Computed values

## non-crystalline InGaZnO$_{4}$ formed by cooling at 3 kelvin per picosecond, Zn atom (bonded to 4 O; to 5 O without the defect; 3.63 Å from the defect) at interstitial H (charge -1; as H on metal; nearest metals Zn at 1.6 Å, Zn at 1.7 Å, Ga at 2.7 Å, In at 2.9 Å and In at 3.3 Å)
HSE06 on r²SCAN geometries results
remark: such values missed their lab check; a learned potential made the glass; usually not the lowest form at this charge
quadrupole coupling C_Q of ⁶⁷Zn: 21.5 MHz

## non-crystalline HfO$_{2}$ on top of a single WSe$_{2}$ monolayer, mean line of the regular Se atoms inside the monolayer WSe2 in a stack
PBEsol ΔSCF on HSE06+D3(BJ) geometries results
remark: one small model of the interface
difference of the Se 3d binding energy from that of gaseous H2Se (the solid's counted from the valence band maximum of monolayer WSe2, and the gas's from the vacuum level): -8.11 eV